First-principles data

[optB86b-vdW] BiGaPd₂Ti₂ (I4̄2d, no. 122): hole mass (harmonic mean over directions) = 1.009 m_e
[HLE16] ordered GaTe₀.₅Se₀.₅ (P6₃mc, no. 186), two-dimensional (2D) nanosheet, 3 layers: hole mass (harmonic mean over directions) = 3.013 m_e
[AK13] ordered Ba₀.₅Ca₀.₅Y₂O₄ (F4̄3m, no. 216): hole mass (harmonic mean over directions) = 1.981 m_e
[r²SCAN+D4] Sr2ZnO2I2 (I4/mmm): hole mass (harmonic mean over directions) = 0.743 m_e
[r²SCAN+D3(BJ)] ordered W₀.₆Mo₀.₄S₁.₂Se₀.₈ (Cm, no. 8), two-dimensional (2D) nanosheet, 2 layers: hole mass (harmonic mean over directions) = 1.099 m_e
[r²SCAN+D3(BJ)] BiSeI (P2₁/m, no. 11), two-dimensional (2D) nanosheet, 2 layers: hole mass (harmonic mean over directions) = 1.604 m_e
[GGA-PBEsol] VInCsCl₆ (P312, no. 149) (remark: not the ground state; doubtful): hole mass (harmonic mean over directions) = 5.442 m_e
[HISS+SOC] Bi₂SeO₆ (Ccce, no. 68) (remark: doubtful): hole mass (harmonic mean over directions) = 1.887 m_e
[r²SCAN+rVV10] α-SnSe (Pnma, no. 62), two-dimensional (2D) nanosheet, 1 layer: hole mass (harmonic mean over directions) = 0.190 m_e
[r²SCAN] Ga₅InPAs₅ (Cm, no. 8): hole mass (harmonic mean over directions) = 0.122 m_e
[HSE] AgCuAlGaSe4 (Pm): hole mass (harmonic mean over directions) = 0.353 m_e, energy of mixing from AgCuAl2Se4 and AgCuGa2Se4 in the Amm2 structure = 0.626 meV/atom
[BLYP] Cd4TeSe3 (P-43m): hole mass (harmonic mean over directions) = 0.098 m_e, highest zone-centre vibration of the computed cell = 161.9 cm⁻¹, energy of mixing from CdSe and CdTe in the F-43m structure = 11.66 meV/atom
[revTPSS] Be₃Ba₃AsP₂H₃ (R3, no. 146): hole mass (harmonic mean over directions) = 1.296 m_e, energy of mixing from BaBePH and BaBeAsH in the P3m1 structure = -0.065 meV/atom
[r²SCAN] Pb₆S₅Te (P2/m, no. 10) (remark: doubtful): hole mass (harmonic mean over directions) = 0.137 m_e
[LDA] Ga₅N₃As₂ (C2, no. 5): hole mass (harmonic mean over directions) = 0.127 m_e
[LMBJ] ordered MgS₀.₂Te₀.₈ (I4̄m2, no. 119) (remark: doubtful): hole mass (harmonic mean over directions) = 0.645 m_e
[LDA] Cd₆Te₃S₂Se (Cm, no. 8): hole mass (harmonic mean over directions) = 0.134 m_e
[r²SCAN] BiCuSrS₃ (P2₁/m, no. 11) (remark: doubtful): hole mass (harmonic mean over directions) = 1.489 m_e
[optB88-vdW] Al₄Cu₂AsPSe₄ (C222, no. 21): hole mass (harmonic mean over directions) = 0.401 m_e
[GGA-PBEsol] ordered MgSi₀.₅Ge₀.₅PAs (C2, no. 5): hole mass (harmonic mean over directions) = 0.269 m_e, energy of mixing from MgSiPAs and MgGePAs in the I212121 structure = -0.429 meV/atom
[GGA-PBEsol] Ca₄Mg₂As₂BiSb (Cm, no. 8): hole mass (harmonic mean over directions) = 0.428 m_e, energy of mixing from Ca2MgAsSb and Ca2MgAsBi in the Cmc21 structure = 0.682 meV/atom
[optB86b-vdW] ScHI2 (R3m): hole mass (harmonic mean over directions) = 1.206 m_e
[GGA-PBEsol] Cs3SbTe3 (R3m): hole mass (harmonic mean over directions) = 1.131 m_e
[HSE] ScK₃H₅F (P1, no. 1) (remark: doubtful): hole mass (harmonic mean over directions) = 2.039 m_e
[LDA] VPO₅ (P4/nmm, no. 129) (remark: doubtful: it relaxed to a cell whose proportions differ from the given one's by over 8%): hole mass (harmonic mean over directions) = 1.654 m_e
[HSE06+D3] Ba₂SI₂ (C2/m, no. 12): hole mass (harmonic mean over directions) = 0.922 m_e
[GGA-PBEsol] ordered Li₂Si₀.₅Ge₀.₅S₃ (Cm, no. 8): hole mass (harmonic mean over directions) = 0.993 m_e, shear modulus (Hill average) = 10.33 GPa, Young's modulus (Hill average) = 28.52 GPa, highest zone-centre vibration of the computed cell = 584.5 cm⁻¹, median energy of the optical transitions = 6.398 eV, energy of mixing from Li2GeS3 and Li2SiS3 in the Imm2 structure = -0.869 meV/atom
[LDA] AgLaSeTe (R3̄m, no. 166): hole mass (harmonic mean over directions) = 0.712 m_e
[GGA-PBEsol] InAl3P2Sb2 (C2): hole mass (harmonic mean over directions) = 0.233 m_e, shear modulus (Hill average) = 33.17 GPa, Young's modulus (Hill average) = 84.96 GPa, highest zone-centre vibration of the computed cell = 421.5 cm⁻¹, Poisson's ratio (Hill average) = 0.281, Vickers hardness (empirical estimate) = 5.009 GPa
[r²SCAN] Sr2OPo (P4/nmm): hole mass (harmonic mean over directions) = 0.621 m_e
[GGA-PBEsol] zircon-type HfSiO₄: hole mass (harmonic mean over directions) = 2.336 m_e
[HSE06+D3] rock-salt BaO: hole mass (harmonic mean over directions) = 0.935 m_e